{"formula": "HfZrS3Se", "sg": "C2/m", "case": "sheet, 3 layers", "xc": "HSEsol", "theoretical electronic band gap [eV]": 1.43}